DFT results

According to RPBE, W on Co's site at the basal ⟨a⟩ edge dislocation in Co (P63/mmc) (Burgers vector 1/3⟨11-20⟩, line along ⟨1-100⟩, glide plane (0001), one defect per 8.7 Å of line) has a nearest-neighbor distance of W at the dislocation core of 2.53 Å, a Löwdin charge on W at the dislocation core of -0.11 e, a local magnetic moment of W at the dislocation core (Hirshfeld partitioning) of 0.61 Bohr magnetons, a distance r from the core center, most stable site of 5.4 Å and an excess Voronoi cell volume at its preferred segregation site in the solute-free core of 4.3 %.